Simulation summary

- amorphous In-Ga-Zn oxide (In:Ga:Zn = 3:1:2), In atom (neighbours O at 2.12, 2.14, 2.14, 2.14, 2.33 and 2.41 Å; nearest metal In at 3.20 Å; 3.32 Å from the defect) at interstitial H (charge 0; as H on metal; nearest metals Zn at 1.9 Å, In at 2.1 Å, In at 2.4 Å, Zn at 2.8 Å and In at 3.3 Å): r2SCAN meta-GGA (remark: a learned potential made the glass; the structure isn't a minimum in HSE06; this method's Ga and In couplings were 30 to 70% too small in two measured radicals; the isotropic part lacks core polarization; this form is never the stable one in HSE06) isotropic part of the ¹¹⁵In hyperfine tensor -44.4 MHz, ¹¹⁵In hyperfine coupling tensor principal component (smallest in magnitude) -43.7 MHz, intermediate-magnitude principal value of the ¹¹⁵In hyperfine tensor -44.4 MHz, ¹¹⁵In hyperfine coupling tensor principal component (largest in magnitude) -45.1 MHz
- amorphous mixed oxide of indium, gallium and zinc in the atomic proportions 1:2:1, In atom (neighbours O at 2.08, 2.12, 2.12, 2.18 and 2.23 Å; nearest metal Ga at 2.92 Å; 4.0 Å from the defect) at an O vacancy (charge +1; the missing O was bonded to 1 In, 1 Ga and 1 Zn; nearest metals In at 1.9 Å, Zn at 2.0 Å, Ga at 2.6 Å, Ga at 3.7 Å and Ga at 3.9 Å): HSE06 on r2SCAN geometries (remark: not checked against measurements; a learned potential made the glass; this method's Ga and In couplings were 30 to 70% too small in two measured radicals; the isotropic part lacks core polarization; this form is never the stable one in HSE06) isotropic part of the ¹¹⁵In hyperfine tensor 16.9 MHz, ¹¹⁵In hyperfine coupling tensor principal component (smallest in magnitude) 16.2 MHz, intermediate-magnitude principal value of the ¹¹⁵In hyperfine tensor 16.4 MHz, ¹¹⁵In hyperfine coupling tensor principal component (largest in magnitude) 18.0 MHz
- non-crystalline InGaZnO4 formed by cooling at 270 kelvin per picosecond, In atom (neighbours O at 2.10, 2.11, 2.13 and 2.14 Å; nearest metal In at 3.12 Å; 2.18 Å from the defect) with the most spin in its sphere at an O vacancy (charge +1; the missing O was bonded to 2 In, 1 Ga and 1 Zn; nearest metals Ga at 1.9 Å, Zn at 2.0 Å, In at 2.2 Å, In at 2.3 Å and In at 3.7 Å): r2SCAN meta-GGA (remark: not checked against measurements; a learned potential made the glass; it may ionize in a larger cell; this method's Ga and In couplings were 30 to 70% too small in two measured radicals; the isotropic part lacks core polarization; this form is never the stable one in HSE06) isotropic part of the ¹¹⁵In hyperfine tensor 1480 MHz, ¹¹⁵In hyperfine coupling tensor principal component (smallest in magnitude) 1455 MHz, intermediate-magnitude principal value of the ¹¹⁵In hyperfine tensor 1457 MHz, ¹¹⁵In hyperfine coupling tensor principal component (largest in magnitude) 1528 MHz
- amorphous mixed oxide of indium, gallium and zinc in the atomic proportions 4:1:1, In atom (neighbours O at 2.07, 2.11, 2.16, 2.20 and 2.46 Å; nearest metal In at 3.05 Å; 2.33 Å from the defect) at an O vacancy (charge +1; the missing O was bonded to 4 In; nearest metals In at 2.2 Å, In at 2.3 Å, In at 2.5 Å, In at 2.7 Å and Ga at 3.3 Å): LAK on r2SCAN geometries (remark: not checked against measurements; a learned potential made the glass; it may ionize in a larger cell; the isotropic part lacks core polarization; this form is never the stable one in HSE06) isotropic part of the ¹¹⁵In hyperfine tensor 1261 MHz, ¹¹⁵In hyperfine coupling tensor principal component (smallest in magnitude) 1221 MHz, intermediate-magnitude principal value of the ¹¹⁵In hyperfine tensor 1222 MHz, ¹¹⁵In hyperfine coupling tensor principal component (largest in magnitude) 1340 MHz
- amorphous mixed oxide of indium, gallium and zinc in the atomic proportions 3:1:1, In atom (neighbours O at 2.06, 2.10, 2.12, 2.17 and 2.30 Å; nearest metal In at 3.23 Å; 4.41 Å from the defect) at an O vacancy (charge +1; the missing O was bonded to 3 In and 1 Ga; nearest metals In at 1.9 Å, Ga at 2.0 Å, In at 2.7 Å, In at 2.7 Å and In at 3.6 Å): LAK on r2SCAN geometries (remark: not checked against measurements; a learned potential made the glass; the isotropic part lacks core polarization; this form is never the stable one in HSE06) isotropic part of the ¹¹⁵In hyperfine tensor 98.0 MHz, ¹¹⁵In hyperfine coupling tensor principal component (smallest in magnitude) 94.0 MHz, intermediate-magnitude principal value of the ¹¹⁵In hyperfine tensor 95.0 MHz, ¹¹⁵In hyperfine coupling tensor principal component (largest in magnitude) 105 MHz
- a-In-Zn-O (cation ratio In:Zn = 1:2), In atom (neighbours O at 2.09, 2.09, 2.09, 2.16 and 2.29 Å; nearest metal In at 3.22 Å; 3.16 Å from the defect) at an O vacancy holding one H (charge 0; as H on metal; the missing O was bonded to 1 In and 2 Zn; nearest metals Zn at 1.8 Å, Zn at 2.0 Å, In at 2.1 Å, In at 3.2 Å and Zn at 3.3 Å): HSE06 on r2SCAN geometries (remark: not checked against measurements; a learned potential made the glass; it may ionize in a larger cell; this method's Ga and In couplings were 30 to 70% too small in two measured radicals; the isotropic part lacks core polarization; this form is never the stable one in HSE06) isotropic part of the ¹¹⁵In hyperfine tensor 139 MHz, ¹¹⁵In hyperfine coupling tensor principal component (smallest in magnitude) 136 MHz, intermediate-magnitude principal value of the ¹¹⁵In hyperfine tensor 136 MHz, ¹¹⁵In hyperfine coupling tensor principal component (largest in magnitude) 146 MHz
- amorphous In-Ga-Zn oxide (In:Ga:Zn = 1:3:2), In atom (neighbours O at 2.05, 2.09, 2.10, 2.15 and 2.32 Å; nearest metal In at 3.20 Å; 4.94 Å from the defect) at an O vacancy (charge +1; the missing O was bonded to 2 Ga and 1 Zn; nearest metals Ga at 1.8 Å, Ga at 1.8 Å, Zn at 2.1 Å, Ga at 2.9 Å and Zn at 3.5 Å): LAK on r2SCAN geometries (remark: not checked against measurements; a learned potential made the glass; the isotropic part lacks core polarization; this form is never the stable one in HSE06) isotropic part of the ¹¹⁵In hyperfine tensor 20.5 MHz, ¹¹⁵In hyperfine coupling tensor principal component (smallest in magnitude) 19.2 MHz, intermediate-magnitude principal value of the ¹¹⁵In hyperfine tensor 19.4 MHz, ¹¹⁵In hyperfine coupling tensor principal component (largest in magnitude) 22.9 MHz
- a-In-Ga-O (cation ratio In:Ga = 1:2), In atom (neighbours O at 2.05, 2.11, 2.13, 2.13, 2.16 and 2.39 Å; nearest metal Ga at 3.10 Å; 4.7 Å from the defect) at an O vacancy holding one H (charge 0; as H on metal; the missing O was bonded to 2 In and 1 Ga; nearest metals Ga at 1.8 Å, In at 2.2 Å, In at 2.3 Å, Ga at 3.0 Å and Ga at 3.4 Å): LAK on r2SCAN geometries (remark: not checked against measurements; a learned potential made the glass; the isotropic part lacks core polarization; this form is never the stable one in HSE06) isotropic part of the ¹¹⁵In hyperfine tensor 48.4 MHz, ¹¹⁵In hyperfine coupling tensor principal component (smallest in magnitude) 45.9 MHz, intermediate-magnitude principal value of the ¹¹⁵In hyperfine tensor 46.2 MHz, ¹¹⁵In hyperfine coupling tensor principal component (largest in magnitude) 53.1 MHz
- amorphous In-Zn oxide (In:Zn = 2:1), In atom (neighbours O at 2.08, 2.15, 2.18, 2.20, 2.26 and 2.31 Å; nearest metal Zn at 3.03 Å; 4.94 Å from the defect) at an O vacancy (charge +1; the missing O was bonded to 4 In; nearest metals In at 2.0 Å, In at 2.3 Å, In at 2.4 Å, In at 2.8 Å and Zn at 3.7 Å): r2SCAN meta-GGA (remark: not checked against measurements; a learned potential made the glass; the structure isn't a minimum in HSE06; it may ionize in a larger cell; this method's Ga and In couplings were 30 to 70% too small in two measured radicals; the isotropic part lacks core polarization; this form is never the stable one in HSE06) isotropic part of the ¹¹⁵In hyperfine tensor 66.3 MHz, ¹¹⁵In hyperfine coupling tensor principal component (smallest in magnitude) 65.6 MHz, intermediate-magnitude principal value of the ¹¹⁵In hyperfine tensor 65.7 MHz, ¹¹⁵In hyperfine coupling tensor principal component (largest in magnitude) 67.5 MHz
- a-In-Zn-O (cation ratio In:Zn = 1:3), In atom (neighbours O at 2.08, 2.08, 2.09 and 2.09 Å; nearest metal Zn at 3.08 Å; 4.33 Å from the defect) at an O vacancy (charge +1; the missing O was bonded to 1 In and 3 Zn; nearest metals In at 1.9 Å, Zn at 2.0 Å, Zn at 2.1 Å, Zn at 2.3 Å and Zn at 3.4 Å): HSE06 on r2SCAN geometries (remark: not checked against measurements; a learned potential made the glass; it may ionize in a larger cell; this method's Ga and In couplings were 30 to 70% too small in two measured radicals; the isotropic part lacks core polarization; this form is never the stable one in HSE06) isotropic part of the ¹¹⁵In hyperfine tensor 106 MHz, ¹¹⁵In hyperfine coupling tensor principal component (smallest in magnitude) 104 MHz, intermediate-magnitude principal value of the ¹¹⁵In hyperfine tensor 104 MHz, ¹¹⁵In hyperfine coupling tensor principal component (largest in magnitude) 108 MHz
- amorphous mixed oxide of indium, gallium and zinc in the atomic proportions 5:1:6, In atom (neighbours O at 2.05, 2.06, 2.08 and 2.11 Å; nearest metal Zn at 3.23 Å; 2.56 Å from the defect) at an O vacancy holding two H (charge +1; as two H on metals; the missing O was bonded to 2 In and 1 Ga; nearest metals Ga at 1.7 Å, In at 2.1 Å, Zn at 3.1 Å, In at 3.3 Å and Zn at 3.3 Å): LAK on r2SCAN geometries (remark: a learned potential made the glass; the structure isn't a minimum in HSE06; the isotropic part lacks core polarization; this form is never the stable one in HSE06) isotropic part of the ¹¹⁵In hyperfine tensor -65.5 MHz, ¹¹⁵In hyperfine coupling tensor principal component (smallest in magnitude) -63.5 MHz, intermediate-magnitude principal value of the ¹¹⁵In hyperfine tensor -65.2 MHz, ¹¹⁵In hyperfine coupling tensor principal component (largest in magnitude) -67.8 MHz
- amorphous mixed oxide of indium, gallium and zinc in the atomic proportions 1:4:1, In atom (neighbours O at 2.15, 2.16, 2.17, 2.23, 2.26 and 2.34 Å; nearest metal Ga at 3.10 Å; 4.9 Å from the defect) at an O vacancy holding one H (charge 0; as H on metal; the missing O was bonded to 2 Ga and 1 Zn; nearest metals Ga at 1.7 Å, Ga at 2.0 Å, Zn at 2.2 Å, Ga at 3.3 Å and Ga at 3.3 Å): r2SCAN meta-GGA (remark: not checked against measurements; a learned potential made the glass; it may ionize in a larger cell; this method's Ga and In couplings were 30 to 70% too small in two measured radicals; the isotropic part lacks core polarization; this form is never the stable one in HSE06) isotropic part of the ¹¹⁵In hyperfine tensor 313 MHz, ¹¹⁵In hyperfine coupling tensor principal component (smallest in magnitude) 310 MHz, intermediate-magnitude principal value of the ¹¹⁵In hyperfine tensor 311 MHz, ¹¹⁵In hyperfine coupling tensor principal component (largest in magnitude) 319 MHz
- amorphous mixed oxide of indium, gallium and zinc in the atomic proportions 1:1:2, In atom (neighbours O at 2.02, 2.03, 2.09 and 2.13 Å; nearest metal Zn at 3.19 Å; 5.48 Å from the defect) at an O vacancy holding one H (charge 0; as H on metal; the missing O was bonded to 1 Ga and 3 Zn; nearest metals Zn at 1.8 Å, Ga at 1.8 Å, Zn at 2.9 Å, Zn at 3.4 Å and Zn at 3.4 Å): HSE06 on r2SCAN geometries (remark: not checked against measurements; a learned potential made the glass; this method's Ga and In couplings were 30 to 70% too small in two measured radicals; the isotropic part lacks core polarization; this form is never the stable one in HSE06) isotropic part of the ¹¹⁵In hyperfine tensor 39.3 MHz, ¹¹⁵In hyperfine coupling tensor principal component (smallest in magnitude) 37.5 MHz, intermediate-magnitude principal value of the ¹¹⁵In hyperfine tensor 37.7 MHz, ¹¹⁵In hyperfine coupling tensor principal component (largest in magnitude) 42.6 MHz
- amorphous In-Ga-Zn oxide (In:Ga:Zn = 5:1:3), In atom (neighbours O at 2.12, 2.13, 2.16, 2.18, 2.23 and 2.39 Å; nearest metal In at 3.08 Å; 4.46 Å from the defect) at an O vacancy (charge +1; the missing O was bonded to 3 In and 1 Zn; nearest metals In at 1.9 Å, In at 2.1 Å, In at 2.7 Å, Zn at 2.7 Å and In at 3.6 Å): r2SCAN meta-GGA (remark: not checked against measurements; a learned potential made the glass; it may ionize in a larger cell; this method's Ga and In couplings were 30 to 70% too small in two measured radicals; the isotropic part lacks core polarization; this form is never the stable one in HSE06) isotropic part of the ¹¹⁵In hyperfine tensor 50.2 MHz, ¹¹⁵In hyperfine coupling tensor principal component (smallest in magnitude) 48.4 MHz, intermediate-magnitude principal value of the ¹¹⁵In hyperfine tensor 49.0 MHz, ¹¹⁵In hyperfine coupling tensor principal component (largest in magnitude) 53.2 MHz
- a-In-Ga-O (cation ratio In:Ga = 3:1), In atom (neighbours O at 2.11, 2.14, 2.16 and 2.21 Å; nearest metal In at 2.90 Å; 2.14 Å from the defect) with the most spin in its sphere at an O vacancy holding one H (charge 0; as H on metal; the missing O was bonded to 2 In and 1 Ga; nearest metals In at 2.0 Å, In at 2.1 Å, In at 3.4 Å, In at 3.5 Å and In at 3.7 Å): r2SCAN meta-GGA (remark: not checked against measurements; a learned potential made the glass; this method's Ga and In couplings were 30 to 70% too small in two measured radicals; the isotropic part lacks core polarization; this form is never the stable one in HSE06) isotropic part of the ¹¹⁵In hyperfine tensor 2528 MHz, ¹¹⁵In hyperfine coupling tensor principal component (smallest in magnitude) 2459 MHz, intermediate-magnitude principal value of the ¹¹⁵In hyperfine tensor 2463 MHz, ¹¹⁵In hyperfine coupling tensor principal component (largest in magnitude) 2663 MHz
- amorphous mixed oxide of indium, gallium and zinc in the atomic proportions 2:1:3, In atom (neighbours O at 2.05, 2.13, 2.20 and 2.20 Å; nearest metal Zn at 3.18 Å; 3.45 Å from the defect) with the most spin in its sphere at an O vacancy holding one H (charge 0; as H on metal; the missing O was bonded to 2 In and 1 Zn; nearest metals Zn at 1.8 Å, In at 2.1 Å, In at 2.3 Å, In at 3.4 Å and Zn at 3.4 Å): r2SCAN meta-GGA (remark: not checked against measurements; a learned potential made the glass; it may ionize in a larger cell; this method's Ga and In couplings were 30 to 70% too small in two measured radicals; the isotropic part lacks core polarization; this form is never the stable one in HSE06) isotropic part of the ¹¹⁵In hyperfine tensor 1632 MHz, ¹¹⁵In hyperfine coupling tensor principal component (smallest in magnitude) 1575 MHz, intermediate-magnitude principal value of the ¹¹⁵In hyperfine tensor 1579 MHz, ¹¹⁵In hyperfine coupling tensor principal component (largest in magnitude) 1741 MHz
- a-In-Zn-O (cation ratio In:Zn = 1:1), In atom (neighbours O at 2.16, 2.22, 2.22, 2.25, 2.26 and 2.28 Å; nearest metal Zn at 2.89 Å; 4.84 Å from the defect) at an O vacancy (charge +1; the missing O was bonded to 1 In and 2 Zn; nearest metals Zn at 1.7 Å, Zn at 2.0 Å, In at 2.4 Å, In at 3.4 Å and Zn at 3.6 Å): LAK on r2SCAN geometries (remark: not checked against measurements; a learned potential made the glass; the structure isn't a minimum in HSE06; it may ionize in a larger cell; the isotropic part lacks core polarization; this form is never the stable one in HSE06) isotropic part of the ¹¹⁵In hyperfine tensor 97.0 MHz, ¹¹⁵In hyperfine coupling tensor principal component (smallest in magnitude) 96.0 MHz, intermediate-magnitude principal value of the ¹¹⁵In hyperfine tensor 96.0 MHz, ¹¹⁵In hyperfine coupling tensor principal component (largest in magnitude) 99.0 MHz
- amorphous In-Ga oxide (In:Ga = 1:5), In atom (neighbours O at 2.11, 2.12, 2.15, 2.20 and 2.58 Å; nearest metal Ga at 2.93 Å; 2.09 Å from the defect) at an O vacancy holding one H (charge 0; as H on metal; the missing O was bonded to 1 In and 2 Ga; nearest metals Ga at 1.9 Å, In at 2.1 Å, Ga at 2.1 Å, Ga at 3.1 Å and Ga at 3.6 Å): LAK on r2SCAN geometries (remark: not checked against measurements; a learned potential made the glass; the isotropic part lacks core polarization; this form is never the stable one in HSE06) isotropic part of the ¹¹⁵In hyperfine tensor 1522 MHz, ¹¹⁵In hyperfine coupling tensor principal component (smallest in magnitude) 1468 MHz, intermediate-magnitude principal value of the ¹¹⁵In hyperfine tensor 1474 MHz, ¹¹⁵In hyperfine coupling tensor principal component (largest in magnitude) 1624 MHz
- amorphous mixed oxide of indium, gallium and zinc in the atomic proportions 2:1:1, In atom (neighbours O at 2.12, 2.16, 2.20 and 2.27 Å; nearest metal Ga at 3.18 Å; 2.02 Å from the defect) with the most spin in its sphere at an O vacancy (charge +1; the missing O was bonded to 2 In and 1 Ga; nearest metals In at 2.0 Å, In at 2.1 Å, Ga at 2.8 Å, Zn at 3.7 Å and Ga at 3.8 Å): LAK on r2SCAN geometries (remark: not checked against measurements; a learned potential made the glass; the isotropic part lacks core polarization; this form is never the stable one in HSE06) isotropic part of the ¹¹⁵In hyperfine tensor 4073 MHz, ¹¹⁵In hyperfine coupling tensor principal component (smallest in magnitude) 3977 MHz, intermediate-magnitude principal value of the ¹¹⁵In hyperfine tensor 3983 MHz, ¹¹⁵In hyperfine coupling tensor principal component (largest in magnitude) 4260 MHz
- a-In-Zn-O (cation ratio In:Zn = 5:1), In atom (neighbours O at 2.09, 2.11, 2.15, 2.15 and 2.31 Å; nearest metal In at 3.09 Å; 2.41 Å from the defect) at an O vacancy (charge +1; the missing O was bonded to 3 In; nearest metals In at 2.3 Å, In at 2.4 Å, In at 2.8 Å, In at 3.0 Å and In at 3.2 Å): r2SCAN meta-GGA (remark: not checked against measurements; a learned potential made the glass; it may ionize in a larger cell; this method's Ga and In couplings were 30 to 70% too small in two measured radicals; the isotropic part lacks core polarization; this form is never the stable one in HSE06) isotropic part of the ¹¹⁵In hyperfine tensor 243 MHz, ¹¹⁵In hyperfine coupling tensor principal component (smallest in magnitude) 233 MHz, intermediate-magnitude principal value of the ¹¹⁵In hyperfine tensor 234 MHz, ¹¹⁵In hyperfine coupling tensor principal component (largest in magnitude) 262 MHz
- amorphous In-Zn oxide (In:Zn = 1:5), In atom (neighbours O at 2.13, 2.14, 2.15, 2.16 and 2.18 Å; nearest metal Zn at 2.92 Å; 4.47 Å from the defect) at interstitial H (charge 0; as H on metal; nearest metals Zn at 1.8 Å, In at 2.0 Å, Zn at 2.8 Å, Zn at 2.9 Å and Zn at 3.0 Å): LAK on r2SCAN geometries (remark: a learned potential made the glass; the structure isn't a minimum in HSE06; the isotropic part lacks core polarization; this form is never the stable one in HSE06) isotropic part of the ¹¹⁵In hyperfine tensor -23.3 MHz, ¹¹⁵In hyperfine coupling tensor principal component (smallest in magnitude) -21.0 MHz, intermediate-magnitude principal value of the ¹¹⁵In hyperfine tensor -24.1 MHz, ¹¹⁵In hyperfine coupling tensor principal component (largest in magnitude) -24.7 MHz
- amorphous In-Ga oxide (In:Ga = 1:1), In atom (neighbours O at 2.03, 2.07 and 2.08 Å; nearest metal Ga at 2.93 Å; 1.49 Å from the defect) with the most spin in its sphere at an O vacancy (charge +1; the missing O was bonded to 1 In and 2 Ga; nearest metals In at 1.5 Å, Ga at 1.8 Å, Ga at 3.5 Å, Ga at 3.5 Å and In at 3.5 Å): HSE06 on r2SCAN geometries (remark: not checked against measurements; a learned potential made the glass; this method's Ga and In couplings were 30 to 70% too small in two measured radicals; the isotropic part lacks core polarization; this form is never the stable one in HSE06) isotropic part of the ¹¹⁵In hyperfine tensor 2443 MHz, ¹¹⁵In hyperfine coupling tensor principal component (smallest in magnitude) 2334 MHz, intermediate-magnitude principal value of the ¹¹⁵In hyperfine tensor 2341 MHz, ¹¹⁵In hyperfine coupling tensor principal component (largest in magnitude) 2652 MHz
- amorphous mixed oxide of indium, gallium and zinc in the atomic proportions 2:1:2, In atom (neighbours O at 2.03, 2.13, 2.17 and 2.35 Å; nearest metal In at 3.00 Å; 2.27 Å from the defect) with the most spin in its sphere at an O vacancy (charge +1; the missing O was bonded to 2 In and 2 Zn; nearest metals In at 2.3 Å, In at 2.3 Å, Zn at 2.7 Å, Zn at 3.1 Å and In at 3.7 Å): HSE06 on r2SCAN geometries (remark: not checked against measurements; a learned potential made the glass; it may ionize in a larger cell; this method's Ga and In couplings were 30 to 70% too small in two measured radicals; the isotropic part lacks core polarization; this form is never the stable one in HSE06) isotropic part of the ¹¹⁵In hyperfine tensor 4301 MHz, ¹¹⁵In hyperfine coupling tensor principal component (smallest in magnitude) 4232 MHz, intermediate-magnitude principal value of the ¹¹⁵In hyperfine tensor 4236 MHz, ¹¹⁵In hyperfine coupling tensor principal component (largest in magnitude) 4435 MHz